DFT results

(101)-oriented alpha-cristobalite SiO2 with a silanol number of 4.9 OH/nm2 (all single silanols), reaction O-AlMe2* + H2O2 → O-AlMe(OOH)* + CH4 (co-reactant's ligand exchange; following O-H* + AlMe3 → O-AlMe2* + CH4; the grafted Al is bonded to one O and one OH of the surface), periodic cell with a 1.63 nm² cross section by HSE06-D3(BJ)//r²SCAN+rVV10 -> post-reaction slab LUMO (vs. vacuum, any volatile product removed) -1.97 eV
H-saturated Si(100)-2×1 (two H per dimer, one on each Si), reaction Si-H* + InEt3 → Si-InEt2* + C2H6 (ligand exchange on a hydrogen-ended surface), periodic cell with a 1.18 nm² cross section by r²SCAN+rVV10 (remark: its k-points omit Γ, so the gap may be too wide) -> post-reaction slab LUMO (vs. vacuum, any volatile product removed) -3.26 eV
Ge(111), with one H on each top Ge atom, etch step (*Ge)SiCl3 + HCl(g) → *GeH + SiCl4(g) (HCl breaking the last Si-Ge back bond), 1.25 nm² cell by HSE06-D3(BJ)//r²SCAN+rVV10 (remark: its k-points omit Γ, so the gap may be too wide) -> E_LUMO of the reacted slab (E_vac = 0, any gas product removed) -3.05 eV